Simulation summary

compound; case; theory; remark; result
V_O in a-Sn-Zn-O (Sn:Zn = 1:1); E_F at the CBM, referenced to ½O2; HSE06 (relaxed in HSE06); "a learned potential made the glass; not checked against measurements"; standard deviation of the formation energy over sites, charge state +2 0.71 eV
a-In-Ga-Zn-O (In:Ga:Zn = 2:3:1) containing an F_i defect; E_F at the CBM, referenced to ½F2; HSE06; "a learned potential made the glass; not checked against measurements"; standard deviation of the formation energy over sites, charge state -1 0.28 eV
Cl on O's site in amorphous In-Zn oxide (In:Zn = 5:1); Fermi level at the conduction band minimum, against ½Cl2 and ½O2; HSE06 (relaxed in HSE06); "a learned potential made the glass; not checked against measurements; some sites trap no further electrons"; standard deviation of the formation energy over sites, charge state +1 0.34 eV
one Cl atom replacing one O atom in amorphous In-Ga-Zn oxide (In:Ga:Zn atomic ratio 3:2:1); E_F − E_CBM = 0, vs. ½Cl2 and ½O2; r2SCAN; "a learned potential made the glass; not checked against measurements"; standard deviation of the formation energy over sites, charge state +1 0.54 eV